[HSE06-D3(BJ)//r2SCAN+rVV10] H-Ge(111) surface with each top Ge atom singly terminated, etch step (*Ge)SiHF2 → *GeH + SiF2(g) (SiF2 leaving), 1.25 nm² surface cell (remark: its k-points omit Γ, so the gap may be too wide): lowest unoccupied orbital energy ε_LUMO of the slab relative to E_vac (post-step, any volatile product removed) = -3.06 eV
[HSE06-D3(BJ)//r2SCAN+rVV10] (101) face of α-cristobalite (SiO2) bearing 4.9 single silanols (≡Si–OH) per square nanometre, reaction O-SiH2(NHtBu)* + NH2 → O-SiH(NHtBu)* + NH3 (hydrogen abstraction by a radical; following O-H* + SiH2(NHtBu)2 → O-SiH2(NHtBu)* + tBuNH2; the grafted Si is bonded to one O of the surface), 1.63 nm² supercell: lowest unoccupied eigenvalue of the final-state slab (E_vac = 0, any gas-phase product removed) = -2.42 eV
[HSE06-D3(BJ)//r2SCAN+rVV10] (0001) surface of α-Al2O3, hydroxylated with 15.3 bridging OH per nm², reaction O-H* + (O)2SiH2* → (O)3SiH* + H2 (later ligand exchange; following O-H* + SiH2Cl2 → O-SiH2Cl* + HCl and then O-H* + O-SiH2Cl* → (O)2SiH2* + HCl; the grafted Si is bonded to two O of the surface), 1.37 nm² supercell: lowest unoccupied eigenvalue of the final-state slab (E_vac = 0, any gas-phase product removed) = -0.70 eV
[HSE06-D3(BJ)//r2SCAN+rVV10] H-terminated Si0.5Ge0.5(100)-(2×1) with one H per dimer atom, etch step (*Ge)(*Si)GeF2 + HF(g) + H2O(g) → (*Ge)GeF3 + *SiH + H2O(g) (HF breaking the Ge-Si back bond, with H2O as the proton's relay; once the site has reacted with 1 HF), reacting Ge with initial Ge–F 1.75, 1.77 Å, Ge–Si 2.39 Å and Ge–Ge 2.43 Å, 2.39 Å bond cleaved, 1.22 nm² supercell (remark: its k-points omit Γ, so the gap may be too wide; one random arrangement of the alloy): lowest unoccupied orbital energy ε_LUMO of the slab relative to E_vac (post-step, any volatile product removed) = -3.68 eV